First-principles data

- gaseous InMe2(iPr), name: isopropyldimethylindium: ωB97M-V//ωB97X-D3(BJ) energy of the relaxed cation relative to the cation at the neutral geometry -1.04 eV
- gaseous Ru(CO)3(N2), name: tricarbonyl(dinitrogen)ruthenium: ωB97M-V//ωB97X-D3(BJ) energy of the relaxed cation relative to the cation at the neutral geometry -0.87 eV, anion energy change on optimisation from the neutral molecule's geometry -0.28 eV
- gaseous SiH2(tBu), name: (tert-butyl)dihydridosilicon: ωB97M-V//ωB97X-D3(BJ) energy of the relaxed cation relative to the cation at the neutral geometry -1.05 eV, anion energy change on optimisation from the neutral molecule's geometry -0.54 eV
- gaseous Y(OMe)3, name: trimethoxoyttrium: ωB97M-V//ωB97X-D3(BJ) energy of the relaxed cation relative to the cation at the neutral geometry -0.66 eV, anion energy change on optimisation from the neutral molecule's geometry -0.16 eV
- gaseous Al(SH)2, name: bis(sulfanyl)aluminium: ωB97M-V//ωB97X-D3(BJ) energy of the relaxed cation relative to the cation at the neutral geometry -0.86 eV, anion energy change on optimisation from the neutral molecule's geometry -0.46 eV
- gaseous GeCl2(SMe2), name: dichloro(dimethyl sulfide)germanium: ωB97M-V//ωB97X-D3(BJ) energy of the relaxed cation relative to the cation at the neutral geometry -0.55 eV
- gaseous CF2=CH, name: 2,2-difluorovinyl radical: ωB97M-V//ωB97X-D3(BJ) (remark: a ground state's spin is unsure) energy of the relaxed cation relative to the cation at the neutral geometry -0.45 eV
- gaseous GaMe2(NEt2), name: (diethylamido)dimethylgallium: ωB97M-V//ωB97X-D3(BJ) energy of the relaxed cation relative to the cation at the neutral geometry -0.42 eV
- gaseous GaH(NH3), name: amminehydridogallium: ωB97M-V//ωB97X-D3(BJ) energy of the relaxed cation relative to the cation at the neutral geometry -0.37 eV
- gaseous B(OMe)2, name: dimethoxoboron: ωB97M-V//ωB97X-D3(BJ) energy of the relaxed cation relative to the cation at the neutral geometry -1.89 eV, anion energy change on optimisation from the neutral molecule's geometry -0.28 eV
- gaseous Me2S2, name: dimethyl disulfide: ωB97M-V//ωB97X-D3(BJ) energy of the relaxed cation relative to the cation at the neutral geometry -0.89 eV
- gaseous SeBr(NH2), name: amidobromoselenium: ωB97M-V//ωB97X-D3(BJ) energy of the relaxed cation relative to the cation at the neutral geometry -0.36 eV, E⁻(R_anion) − E⁻(R_neutral) for an anion made of weakly interacting fragments -1.62 eV